Simulation summary

r²SCAN+rVV10 predicts that the polar Pca2₁ phase of HfO₂ with 6.25 cat.% Lu and compensating vacancies on 1.56% of O sites (epitaxial constraint: polar phase (111), biaxial strain +2%, orientation of lowest energy for this phase, 1 SQS, Hf₃₀Lu₂O₆₃) has an ECN(Lu) of 6.3, a d_mean(Lu), bond length of 2.229 angstrom, an ECN(Hf) of 6.6, a d_mean(Hf), bond length of 2.138 angstrom, an ECN(O) of 3.4 and a d_mean(O), bond length of 2.142 angstrom. r²SCAN+rVV10 predicts that lutetium-doped tetragonal ZrO₂ (space group P42/nmc) with Lu on 6.25% of its cation sites and compensating vacancies on 1.56% of its O sites (epitaxial constraint: polar phase (111), biaxial strain +2%, orientation of lowest energy for this phase, 1 SQS, Zr₃₀Lu₂O₆₃) has an ECN(Lu) of 7.4 and a d_mean(Lu), bond length of 2.291 angstrom.